Simulation summary

CuBa<sub>2</sub> [I4/mmm]; r²SCAN+rVV10; formation energy: 0.04 eV per atom
ZnZrSb<sub>2</sub> [P4/mmm]; r²SCAN; formation energy: -0.33 eV per atom
GaHf<sub>2</sub>C [R3m]; r²SCAN; formation energy: -0.81 eV per atom
CuTbB<sub>5</sub>O<sub>10</sub> [Ibam]; r²SCAN+U; formation energy: -2.69 eV per atom
Sn<sub>2</sub>CrLa<sub>6</sub>S<sub>14</sub> [P1]; r²SCAN; formation energy: -1.87 eV per atom
Sn<sub>4</sub>CuNi<sub>3</sub>La<sub>2</sub> [P-4m2]; r²SCAN; formation energy: -0.57 eV per atom
NpPb<sub>2</sub>O<sub>5</sub> [Immm]; r²SCAN+U; formation energy: -2.16 eV per atom
Pt<sub>6</sub>Pd<sub>2</sub>Rh [C2/m]; r²SCAN; formation energy: -0.01 eV per atom
Rb2Pm2PaSe6 [C2/m]; r²SCAN+rVV10; formation energy: -1.91 eV per atom
AuAgBr<sub>3</sub> [P-1]; r²SCAN+rVV10; formation energy: -0.21 eV per atom
Al<sub>3</sub>MnSr [Pm-3m]; r²SCAN; formation energy: -0.17 eV per atom
UK<sub>3</sub>Cl<sub>6</sub> [P2<sub>1</sub>/c]; r²SCAN+U; formation energy: -2.27 eV per atom